First-principles data

| Formula | Space group | System | Theory | Remark | Surface energy γ [J m⁻²] |
|---|---|---|---|---|---|
| Cd<sub>3</sub>Zn<sub>2</sub>SeTe<sub>4</sub> (100) surface | I-4m2 | 4.4 Å film | HSE06 | - | 0.19 |
| Co<sub>3</sub>Zn (110) surface | P4/mmm | 8.9 Å film | PBEsol | - | 2.41 |
| tetragonal triuranium silicide (101) surface | - | 7.3 Å film | HSE06 | doubtful: it includes the strain energy of another functional's geometry | 1.85 |
| LaCo<sub>2</sub>AsN (100) surface | Cmcm | 7.5 Å film | r2SCAN | - | 1.52 |
| V<sub>3</sub>Ru<sub>4</sub>Zn (11-20) surface | R-3m | 8.4 Å film | HISS | doubtful: it includes the strain energy of another functional's geometry | 2.95 |
| Tl<sub>4</sub>SSe (010) surface | C2/m | 4.4 Å film | PET-OMat-S (machine-learned potential) | - | 0.17 |
| PdIn<sub>2</sub> (100) surface | I4/mcm | 13.1 Å film | r2SCAN | - | 0.88 |
| W<sub>3</sub>Mo<sub>4</sub> (110) surface | C2/m | 4.3 Å film | MACE-MPA-0 (machine-learned potential) | - | 3.03 |